formula & symmetry & case & method & remark & result \\
\hline
α-Al2O3 & R-3c & interstitial O, charge +2, spin 1, about C1 symmetry, nucleus: O with 4 Al at 1.88 to 2.02 Å, 3.48 Å from the atom with the most spin & r²SCAN on HSE06 geometries & a lower, rearranged state exists; the ground state is unsure & quadrupole coupling eQVzz/h of ¹⁷O 2.27 MHz; net spin on the atom (in its Voronoi cell) 0.029 electrons \\
monoclinic hafnium oxide & - & substitutional N impurity at the O site (NO), charge +2, spin 1/2, on the O site with 3 Hf at a mean 2.08 Å, about C1 symmetry, nucleus: O with 3 Hf at 2.06 to 2.15 Å, 2.6 Å from the atom with the most spin & r²SCAN on HSE06 geometries & the sign means little, as η is near 1 & quadrupole coupling eQVzz/h of ¹⁷O 0.64 MHz \\
quartz (silica) & P3_221 & substitutional P impurity at the Si site paired with a substitutional P impurity at the Si site (PSi–PSi), charge +1, spin 1/2, about C1 symmetry, nucleus: O with 2 P at 1.50 to 1.93 Å, 1.93 Å from the atom with the most spin & r²SCAN on HSE06 geometries & this charge is never the stable one & quadrupole coupling eQVzz/h of ¹⁷O -6.51 MHz; net spin on the atom (in its Voronoi cell) 0.166 electrons \\
InGaZnO4 & P2/m & Zn on Ga's site next to Zn on Ga's site, Ga and Zn ordered in rows, charge +1, spin 3/2, about Cs symmetry, nucleus: O with 3 Zn at 2.00 to 2.01 Å, with the most spin & r²SCAN on HSE06 geometries & - & quadrupole coupling eQVzz/h of ¹⁷O -9.66 MHz; net spin on the atom (in its Voronoi cell) 0.697 electrons \\
Si2N2O (disilicon dinitride oxide) & Cmc2_1 & H at an interstitial site paired with a substitutional B impurity at the Si site (H_{i}–B_{Si}), charge +1, spin 1/2, about C1 symmetry, nucleus: O with 1 B at 1.43 Å and 1 Si at 1.64 Å, 2.45 Å from the atom with the most spin & r²SCAN on HSE06 geometries & - & quadrupole coupling eQVzz/h of ¹⁷O -6.21 MHz; net spin on the atom (in its Voronoi cell) 0.047 electrons \\
c-indium oxide & - & In vacancy defect paired with a substitutional Mg impurity at the In site (VIn–MgIn), charge -1, spin 1/2, on the In site with 6 O at a mean 2.18 Å and the In site with 6 O at a mean 2.19 Å, about C1 symmetry, nucleus: O with 1 O at 1.31 Å and 1 In at 2.47 Å, with the most spin & HSE06 & the sign means little, as η is near 1 & quadrupole coupling eQVzz/h of ¹⁷O 14.9 MHz; field-gradient asymmetry η 0.92 \\
hafnon (hafnium silicate) & - & substitutional F impurity at the O site (FO), charge 0, spin 1/2, about Cs symmetry, nucleus: O with 1 Si at 1.64 Å and 2 Hf at 2.10 to 2.29 Å, 2.85 Å from the atom with the most spin, mean of 2 alike & DD-PBE0 on HSE06 geometries & this charge is never the stable one; the sign means little, as η is near 1 & quadrupole coupling eQVzz/h of ¹⁷O -2.76 MHz \\
4H-silicon carbide & - & substitutional O impurity at the C site paired with a substitutional O impurity at the C site (OC–OC), 4H polytype, charge +1, spin 1/2, on the hexagonal site of C and the hexagonal site of C, about C1 symmetry, nucleus: O with 3 Si at 1.81 to 1.87 Å, part of the defect, 3.91 Å from the atom with the most spin & r²SCAN on HSE06 geometries & this charge is never the stable one & quadrupole coupling eQVzz/h of ¹⁷O 6.58 MHz; net spin on the atom (in its Voronoi cell) 0.005 electrons \\
HfZrO4 & Pc & Sb on Hf's site, polar orthorhombic phase, Hf and Zr in alternate (001) planes, charge -2, spin 1/2, about C1 symmetry, nucleus: O with 1 Hf at 2.01 Å and 2 Zr at 2.08 to 2.17 Å, 2.17 Å from the atom with the most spin & r²SCAN on HSE06 geometries & this charge is never the stable one; a lower, rearranged state exists & quadrupole coupling eQVzz/h of ¹⁷O 0.52 MHz; net spin on the atom (in its Voronoi cell) 0.065 electrons \\
ZnO (zinc oxide) & - & Zn vacancy defect paired with a substitutional Al impurity at the Zn site (VZn–AlZn), charge +1, spin 1, about Cs symmetry, nucleus: O with 4 Zn at 1.95 to 1.98 Å, 3.03 Å from the atom with the most spin, mean of 2 alike & r²SCAN on HSE06 geometries & - & quadrupole coupling eQVzz/h of ¹⁷O -0.68 MHz; net spin on the atom (in its Voronoi cell) 0.041 electrons \\
monoclinic zirconia & P2_1/c & N at an interstitial site (N_{i}), charge -2, spin 1/2, about C1 symmetry, nucleus: O with 4 Zr at 2.09 to 2.87 Å, 2.42 Å from the atom with the most spin & r²SCAN on HSE06 geometries & this charge is never the stable one & quadrupole coupling eQVzz/h of ¹⁷O 1.72 MHz; net spin on the atom (in its Voronoi cell) 0.019 electrons \\
anatase titanium dioxide & I4_1/amd & Ti vacancy defect (VTi), charge -1, spin 1/2, about Cs symmetry, nucleus: O with 1 O at 1.31 Å and 1 Ti at 2.04 Å, part of the defect and with the most spin & r²SCAN on HSE06 geometries & this charge is never the stable one; the state is in doubt; the sign means little, as η is near 1 & quadrupole coupling eQVzz/h of ¹⁷O 13.1 MHz \\
rutile germanium dioxide & P4_2/mnm & Ge vacancy defect (VGe), charge -2, spin 1, about Ci symmetry, nucleus: O with 2 Ge at 1.77 to 1.78 Å, 2.77 Å from the atom with the most spin, mean of 2 alike & r²SCAN on HSE06 geometries & the sign means little, as η is near 1 & quadrupole coupling eQVzz/h of ¹⁷O -6.51 MHz \\
β-gallium oxide & - & N at an interstitial site (N_{i}), charge 0, spin 1/2, about C1 symmetry, nucleus: O with 1 N at 1.32 Å and 1 Ga at 1.90 Å, 1.32 Å from the atom with the most spin & PBEsol on HSE06 geometries & the sign means little, as η is near 1 & quadrupole coupling eQVzz/h of ¹⁷O 10.5 MHz \\